{"compound": "PdCu₂Sb₂", "space_group": "No. 11", "method": "PBEsol", "density ρ [g/cc]": 9.03, "D(EF) [per eV per atom]": 0.35}
{"compound": "ordered Cd₀.₅Zn₀.₅GeAs₂", "space_group": "No. 121", "method": "r²SCAN+rVV10", "net magnetization [μB per atom]": 0.00}
{"compound": "CuNi₂CrO₆", "space_group": "No. 11", "method": "r²SCAN+U", "atomic volume [Å³/atom]": 10.3}
{"compound": "W₂FeB₆", "space_group": "No. 194", "method": "r²SCAN", "maximum magnetic moment on an individual atom [μB]": 1.76, "spontaneous magnetization [T]": 0.00, "magnitude of the spin polarisation of the Fermi-level density of states [%]": 0.00, "energy of the lowest non-ferromagnetic order relative to the ferromagnetic state [meV per magnetic atom]": -33.6}
{"compound": "CoZrRuO₆", "space_group": "No. 163", "method": "PET-OMat, harmonic, on a structure that the potential relaxed and DFT didn't", "lowest Γ-point optical phonon frequency from a machine-learned potential (negative if imaginary) [cm^-1]": 111, "ML-potential frequency of the top Gamma-point phonon excluding the LO shift [cm^-1]": 712, "lowest phonon frequency at cell-doubling wavevectors from a machine-learning potential (negative if imaginary) [cm^-1]": 72, "frequency of the most unstable phonon mode with a machine-learned interatomic potential (negative, or 0 if all modes are stable) [cm^-1]": 0, "MLIP maximum phonon frequency [cm^-1]": 716, "MLIP-predicted mean phonon wavenumber [cm^-1]": 366}
{"compound": "BaMnGa₃", "space_group": "No. 221", "system": "double counting: fixed, bands: pbesol, kelvin: 600", "method": "PBEsol+DMFT at 600 K with a fixed double counting", "magnetic-ion contribution to the states at the poorer edge of the DMFT gap (0 if there is no gap or a wide band sets it) [%]": 0.00}
{"compound": "Sn₂Nb₂O₅", "space_group": "No. 2", "method": "r²SCAN+rVV10", "net magnetization [μB per atom]": 0.00}
{"compound": "W₇Mo₈Co", "space_group": "No. 221", "method": "r²SCAN", "density ρ [g/cc]": 14.10, "ΔE vs. competing phases [meV atom⁻¹]": 68, "cohesive energy of the solid [eV atom⁻¹]": 6.54, "D(EF) [per eV per atom]": 0.59}